Q: What does r2SCAN+D3(BJ)-ATM give for Sr5Ag (space group P4/mmm, No. 123)?
A: The cell volume per atom is 45.6 Å^3/atom.

Q: What does TM give for LiO (space group P63/mmc, No. 194) (from an initial WZ structure)?
A: The cell volume per atom is 9.3 Å^3/atom.

Task: estimate the DFT-PBEsol result for HfAuSi2 (space group P4/nmm, No. 129).
Answer: cell volume per atom 16.4 Å^3/atom

Task: estimate the rVV10 result for CIN (space group R3m).
Answer: cell volume per atom 24.8 Å^3/atom

Q: What does DFT-r2SCAN give for Ca2HfTiO6 (space group P4/mbm)?
A: The cell volume per atom is 12.1 Å^3/atom.

Task: estimate the DFT-PBEsol result for Ti2Nb2CoAl7 (space group Imm2, No. 44).
Answer: cell volume per atom 15.1 Å^3/atom

Q: What does MACE-MPA-0 (machine-learned potential) give for Ti3Cr3CN5 (space group P3m1, No. 156)?
A: The cell volume per atom is 9.2 Å^3/atom.

Task: estimate the DFT-PBEsol result for BaSrMg2Zn2N4 (space group Amm2, No. 38).
Answer: cell volume per atom 17.1 Å^3/atom

Q: What does DFT-r2SCAN give for Hf3TiP4 (space group P2/c)?
A: The cell volume per atom is 17.3 Å^3/atom.

Task: estimate the MACE-MPA-0 (machine-learned potential) result for Sn4Cd2STe5 (space group P3m1).
Answer: cell volume per atom 30.1 Å^3/atom

Task: estimate the rVV10 result for SiI3F (space group Pnma) (at 4.5 GPa).
Answer: cell volume per atom 29.2 Å^3/atom

Q: What does PET-OMat-S+D3(BJ) (machine-learned potential) give for Ga3Se2S (space group P3m1, No. 156)?
A: The cell volume per atom is 23.5 Å^3/atom.